crystal  case  functional  result
hydrogen–germanium neutral-atom pair in isolation  lowest electronic state found, unrestricted calculation  scalar-relativistic r²SCAN  expectation value of S² (0.25 Å apart) 3.75; expectation value of S² (0.3 Å apart) 3.75; expectation value of S² (0.35 Å apart) 3.75; expectation value of S² (0.4 Å apart) 3.75; expectation value of S² (0.45 Å apart) 3.75; expectation value of S² (0.5 Å apart) 3.75
rhodium–silver neutral-atom pair in isolation  lowest electronic state found, unrestricted calculation  scalar-relativistic r²SCAN  expectation value of S² (2.4 Å apart) 2.03
lanthanum–tantalum neutral-atom pair in isolation  lowest electronic state found, unrestricted calculation  scalar-relativistic r²SCAN  expectation value of S² (0.9 Å apart) 0.00; expectation value of S² (1 Å apart) 0.00; expectation value of S² (1.1 Å apart) 0.00; expectation value of S² (1.2 Å apart) 2.01; expectation value of S² (1.3 Å apart) 2.01; expectation value of S² (1.4 Å apart) 2.01
aluminum–rubidium neutral-atom pair in isolation  lowest electronic state found, unrestricted calculation  scalar-relativistic r²SCAN  expectation value of S² (0.5 Å apart) 0.00; expectation value of S² (0.6 Å apart) 6.00; expectation value of S² (0.7 Å apart) 1.00; expectation value of S² (0.8 Å apart) 1.00; expectation value of S² (0.9 Å apart) 2.09; expectation value of S² (1 Å apart) 2.02
rhodium–xenon neutral-atom pair in isolation  lowest electronic state found, unrestricted calculation  scalar-relativistic r²SCAN  expectation value of S² (2.4 Å apart) 0.76; expectation value of S² (2.6 Å apart) 0.78
bromine–xenon neutral-atom pair in isolation  lowest electronic state found, unrestricted calculation  scalar-relativistic r²SCAN  expectation value of S² (1.3 Å apart) 0.75; expectation value of S² (1.4 Å apart) 0.75; expectation value of S² (1.5 Å apart) 0.75; expectation value of S² (1.6 Å apart) 0.75; expectation value of S² (1.8 Å apart) 0.75; expectation value of S² (2 Å apart) 0.75
an isolated pair of neutral Sr and Tc atoms  lowest electronic state found, spin-unrestricted  scalar-relativistic r²SCAN  expectation value of S² (1.3 Å apart) 0.75; expectation value of S² (1.4 Å apart) 0.75; expectation value of S² (1.5 Å apart) 0.75; expectation value of S² (1.6 Å apart) 0.75; expectation value of S² (1.8 Å apart) 0.76; expectation value of S² (2 Å apart) 3.86
chromium–zirconium neutral-atom pair in isolation  lowest electronic state found, unrestricted calculation  scalar-relativistic r²SCAN  expectation value of S² (1.2 Å apart) 0.00; expectation value of S² (1.3 Å apart) 0.00; expectation value of S² (1.4 Å apart) 0.00; expectation value of S² (1.5 Å apart) 2.01; expectation value of S² (1.6 Å apart) 2.03; expectation value of S² (1.8 Å apart) 2.48
indium–barium neutral-atom pair in isolation  lowest electronic state found, unrestricted calculation  scalar-relativistic r²SCAN  expectation value of S² (0.35 Å apart) 3.75; expectation value of S² (0.4 Å apart) 0.77; expectation value of S² (0.45 Å apart) 0.75; expectation value of S² (0.5 Å apart) 0.76; expectation value of S² (0.6 Å apart) 1.81; expectation value of S² (0.7 Å apart) 0.76
silicon–phosphorus neutral-atom pair in isolation  lowest electronic state found, unrestricted calculation  scalar-relativistic r²SCAN  expectation value of S² (0.9 Å apart) 0.76; expectation value of S² (1 Å apart) 0.76; expectation value of S² (1.1 Å apart) 0.76; expectation value of S² (1.2 Å apart) 0.76; expectation value of S² (1.3 Å apart) 0.76; expectation value of S² (1.4 Å apart) 0.76
an isolated pair of neutral Ge and Pd atoms  lowest electronic state found, spin-unrestricted  scalar-relativistic r²SCAN  expectation value of S² (0.7 Å apart) 2.01; expectation value of S² (0.8 Å apart) 2.01; expectation value of S² (0.9 Å apart) 2.02; expectation value of S² (1 Å apart) 2.09; expectation value of S² (1.1 Å apart) 2.01; expectation value of S² (1.2 Å apart) 2.01
beryllium–silicon neutral-atom pair in isolation  lowest electronic state found, unrestricted calculation  scalar-relativistic r²SCAN  expectation value of S² (0.05 Å apart) 0.00; expectation value of S² (0.07 Å apart) 0.00; expectation value of S² (0.1 Å apart) 0.00; expectation value of S² (0.125 Å apart) 0.00; expectation value of S² (0.15 Å apart) 0.00; expectation value of S² (0.2 Å apart) 0.00
beryllium–iridium neutral-atom pair in isolation  lowest electronic state found, unrestricted calculation  scalar-relativistic r²SCAN  expectation value of S² (1.6 Å apart) 0.91
an isolated pair of neutral He and Tc atoms  lowest electronic state found, spin-unrestricted  scalar-relativistic r²SCAN  expectation value of S² (0.7 Å apart) 3.76; expectation value of S² (0.8 Å apart) 3.76; expectation value of S² (0.9 Å apart) 3.76; expectation value of S² (1 Å apart) 3.75; expectation value of S² (1.1 Å apart) 3.75; expectation value of S² (1.2 Å apart) 3.75
hydrogen–molybdenum neutral-atom pair in isolation  lowest electronic state found, unrestricted calculation  scalar-relativistic r²SCAN  expectation value of S² (1.2 Å apart) 8.76; expectation value of S² (1.3 Å apart) 8.76; expectation value of S² (1.4 Å apart) 8.76
niobium–osmium neutral-atom pair in isolation  lowest electronic state found, unrestricted calculation  scalar-relativistic r²SCAN  expectation value of S² (1.4 Å apart) 0.75; expectation value of S² (1.5 Å apart) 0.75; expectation value of S² (1.6 Å apart) 0.76; expectation value of S² (1.8 Å apart) 0.77; expectation value of S² (2 Å apart) 1.23
an isolated pair of neutral Mg and Zn atoms  lowest electronic state found, spin-unrestricted  scalar-relativistic r²SCAN  expectation value of S² (1.8 Å apart) 0.00; expectation value of S² (2 Å apart) 0.00; expectation value of S² (2.2 Å apart) 0.00; expectation value of S² (2.4 Å apart) 0.00; expectation value of S² (2.6 Å apart) 0.00; expectation value of S² (2.8 Å apart) 0.00
carbon–cesium neutral-atom pair in isolation  lowest electronic state found, unrestricted calculation  scalar-relativistic r²SCAN  expectation value of S² (0.45 Å apart) 0.76; expectation value of S² (0.5 Å apart) 0.76; expectation value of S² (0.6 Å apart) 0.76; expectation value of S² (0.7 Å apart) 0.75; expectation value of S² (0.8 Å apart) 0.75; expectation value of S² (0.9 Å apart) 0.75
calcium–selenium neutral-atom pair in isolation  lowest electronic state found, unrestricted calculation  scalar-relativistic r²SCAN  expectation value of S² (1.2 Å apart) 2.00; expectation value of S² (1.3 Å apart) 0.20; expectation value of S² (1.4 Å apart) 2.00; expectation value of S² (1.5 Å apart) 2.00; expectation value of S² (1.6 Å apart) 0.00; expectation value of S² (1.8 Å apart) 0.00
carbon–tin neutral-atom pair in isolation  lowest electronic state found, unrestricted calculation  scalar-relativistic r²SCAN  expectation value of S² (0.45 Å apart) 0.00; expectation value of S² (0.5 Å apart) 0.00; expectation value of S² (0.6 Å apart) 0.00; expectation value of S² (0.7 Å apart) 0.00; expectation value of S² (0.8 Å apart) 0.00; expectation value of S² (0.9 Å apart) 0.00
cesium–thallium neutral-atom pair in isolation  lowest electronic state found, unrestricted calculation  scalar-relativistic r²SCAN  expectation value of S² (2.6 Å apart) 2.01; expectation value of S² (2.8 Å apart) 2.01; expectation value of S² (3 Å apart) 2.01
hydrogen–rubidium neutral-atom pair in isolation  lowest electronic state found, unrestricted calculation  scalar-relativistic r²SCAN  expectation value of S² (0.05 Å apart) 0.00; expectation value of S² (0.07 Å apart) 0.00; expectation value of S² (0.1 Å apart) 0.00; expectation value of S² (0.125 Å apart) 0.00; expectation value of S² (0.15 Å apart) 0.00; expectation value of S² (0.2 Å apart) 0.00
an isolated pair of neutral He and Zr atoms  lowest electronic state found, spin-unrestricted  scalar-relativistic r²SCAN  expectation value of S² (0.7 Å apart) 2.02; expectation value of S² (0.8 Å apart) 2.02; expectation value of S² (0.9 Å apart) 2.02; expectation value of S² (1 Å apart) 2.01; expectation value of S² (1.1 Å apart) 6.00; expectation value of S² (1.2 Å apart) 6.00
silicon–xenon neutral-atom pair in isolation  lowest electronic state found, unrestricted calculation  scalar-relativistic r²SCAN  expectation value of S² (0.6 Å apart) 2.01; expectation value of S² (0.7 Å apart) 2.02; expectation value of S² (0.8 Å apart) 2.06; expectation value of S² (0.9 Å apart) 2.01; expectation value of S² (1 Å apart) 2.01; expectation value of S² (1.1 Å apart) 2.02